DFT results

optB88-vdW//rev-vdW-DF2 gives an adlayer of MoCp on Si-terminated tetragonal MoSi2(112) (surface cell area 1.65 nm²) (remark: not checked against measurements; a forced packing, past saturation) an average formation energy per adsorbate at a coverage of 4.2 nm⁻², relative to bulk Mo and gas-phase CH4 and H2 of 4.36 eV and an average formation energy per adsorbate at a coverage of 4.8 nm⁻², relative to bulk Mo and gas-phase CH4 and H2 of 4.94 eV.
RPBE//rev-vdW-DF2 gives CH3O adlayer on the Si-terminated WSi2(112) surface (tetragonal phase) (surface cell area 1.24 nm²) (remark: not checked against measurements; the surface itself rearranges) an adlayer energy of formation normalized per adsorbate, 5.6 adsorbates per nm², reference gases CH4, H2O and H2 of 0.43 eV, an adlayer energy of formation normalized per adsorbate, 6.4 adsorbates per nm², reference gases CH4, H2O and H2 of 0.54 eV, an adlayer energy of formation normalized per adsorbate, 7.2 adsorbates per nm², reference gases CH4, H2O and H2 of 0.69 eV, an adlayer energy of formation normalized per adsorbate, 8.0 adsorbates per nm², reference gases CH4, H2O and H2 of 0.78 eV and an adlayer energy of formation normalized per adsorbate, 9.6 adsorbates per nm², reference gases CH4, H2O and H2 of 1.08 eV.
rev-vdW-DF2 gives C5H4Et adsorbed on Ir(211) (surface cell area 1.09 nm²) (remark: not checked against measurements; a forced packing, past saturation) a mean reaction energy per adsorbate for forming the adlayer from CH4(g) and H2(g), at 3.7 nm⁻² of 5.37 eV.
r²SCAN+rVV10//rev-vdW-DF2 predicts that the NH adlayer on the Al-terminated NiAl(100) surface (surface cell area 1.0 nm²) (remark: not checked against measurements; the surface itself rearranges; lies above a mixture of thinner and denser layers in rev-vdW-DF2; may be far too high, as forms that rebuild the surface were set aside) has a mean reaction energy per adsorbate for forming the adlayer from NH3(g) and H2(g), at 10.0 nm⁻² of -1.09 eV.